Simulation summary

monoclinic HfO2, Ag interstitial (Ag_i), net magnetization 0 μB (q = +3), 1 μB (q = +2)
functional: HSE06
remark: the host also self-traps holes; such energies were too low in their lab check
vertical photoionisation energy for hole release from charge state +3: 2.29 eV

A-La2O3, Mn atom occupying a La lattice site (Mn_La), net magnetization 2 μB (q = +4), 1 μB (q = +3)
functional: HISS
remark: the spin is unsure; may be a broken-symmetry spin state; the host also self-traps holes; such values missed their lab check
vertical photoionisation energy for hole release from charge state +4: 2.19 eV

m-ZrO2, O vacancy (V_O), O site with 4 Zr ligands, mean bond length 2.21 Å, net spin moment 0 μB when the charge is 0 and 1 μB when it is -1
functional: r2SCAN
remark: such energies were too low in their lab check
E_abs for electron photoemission to the conduction band from q = -1 (vertical): 0.62 eV

β-Si3N4 in P63/m, Sn on Si's site, net spin 1 μB at charge -1 and 0 μB at charge -2
functional: HSE06
remark: one charge is never the lowest (negative U); it has rearranged away from the named sites; such energies were too low in their lab check
E_abs for electron photoemission to the conduction band from q = -2 (vertical): 3.71 eV
classical (Franck-Condon) emission energy for radiative hole capture at charge -2: 2.06 eV

4H-SiC in P63mc, P on Si's site next to interstitial H, on the quasi-cubic site of Si, net spin 0 μB at charge +2 and 1 μB at charge +1, in a metastable form at charge +1
functional: DD-r²SCAN
remark: one charge is never the lowest (negative U); it has rearranged away from the named sites; the pair isn't bound at some charges; such values missed their lab check
E_abs for electron photoemission to the conduction band from q = +1 (vertical): 2.03 eV
classical (Franck-Condon) emission energy for radiative hole capture at charge +1: 1.47 eV

alpha-quartz SiO2 in P3221, interstitial H, net spin 0 μB at charge +1 and 1 μB at charge 0
functional: HSE06
remark: one charge is never the lowest (negative U); such energies were too low in their lab check
E_abs for electron photoemission to the conduction band from q = 0 (vertical): 7.56 eV
classical (Franck-Condon) emission energy for radiative hole capture at charge 0: 0.27 eV

β-Ga2O3 in C2/m, vacancy of Ga, on the Ga site with 4 O neighbours at a mean 1.84 Å, net spin 1 μB at charge 0 and 2 μB at charge -1, in a metastable form at charge 0
functional: r2SCAN
remark: one charge is never the lowest (negative U); may be a broken-symmetry spin state; the host also self-traps holes; such energies were too low in their lab check
vertical photoionisation energy for hole release from charge state 0: 1.44 eV

GaN, Pb atom occupying a Ga lattice site (Pb_Ga), net magnetization 1 μB (q = 0), 0 μB (q = -1)
functional: DD-r²SCAN
remark: such values missed their lab check
E_abs for electron photoemission to the conduction band from q = -1 (vertical): 1.05 eV
classical (Franck-Condon) emission energy for radiative hole capture at charge -1: 2.64 eV